Simulation summary

We ran HSE06 on a Mg atom occupying a Si lattice site paired with an O atom occupying a C lattice site in 4H-silicon carbide [P6₃mc] (4H polytype, charge -1, spin 1/2, on the hexagonal site of C and the quasi-cubic site of Si, about Cs symmetry, nucleus: Si with 4 C at 1.89 to 1.90 Å, 2.7 Å from the atom with the most spin) and found that its net spin on the atom (in its Voronoi cell) is 0.060 electrons, its net s spin on the atom (in its PAW sphere) is 0.004 electrons, its net p spin on the atom (in its PAW sphere) is 0.003 electrons and its net d spin on the atom (in its PAW sphere) is 0.015 electrons.

We ran PBEsol on Mn substituting for Al at the Σ5 (210)[001] symmetric tilt grain boundary in CsCl-type NiAl (one solute atom per 0.73 nm²) (remark: not checked against measurements) and found that its Rice-Wang change in the work of separation per solute atom (negative if embrittling) (solute left where the cleavage finds it) is 0.47 eV.

When the reaction Co(tmeda)Cl2* → Co(CH3N(CH2)CH2CH2N(CH3)CH3)Cl2* + H* on Si-terminated CoSi2(111) precovered with 5.4 CH3 per nm² (1.49 nm² cell, tmeda: tetramethylethylenediamine) is calculated with harmonic transition-state theory on optB88-vdW//rev-vdW-DF2 (remark: the same calculation in rev-vdW-DF2 missed its lab check on clean surfaces' barriers; the surface itself rearranges; may be too fast, as any rise to the separated fragments isn't counted), the log10 of the forward rate constant in s⁻¹ (200 °C) is -0.8, the log10 of the forward rate constant in s⁻¹ (300 °C) is 1.5 and the log10 of the forward rate constant in s⁻¹ (400 °C) is 3.2.

When a Hf atom (in Cl3Hf; bonded to 3 Cl, and to 3 F of the surface) of reacted HfCl4 (split into Cl3Hf (on F and Ga) and Cl (on Ga)) on Ga₂O₃(010) (β phase) after fluorination, 2.9 terminal and 8.7 bridging F atoms per nm² (coverage 0.73 per nm²) is calculated with PBEsol ΔSCF on r2SCAN+rVV10 geometries (remark: its lab check passed, but had no case like this; the surface is metastable, as it has a lower form; its calibration, in a metal, may not carry over; other products may be lower; less sure for a transition metal in a compound), the core-level Hf 4f7/2 binding energy (from the vacuum level of the adsorbate-free surface, calibrated to one measured line) is 23.79 eV.